Computed values

Q: What does HSE06 give for Y4OS3 (Cmmm)?
A: The computed band gap is 0.00 eV.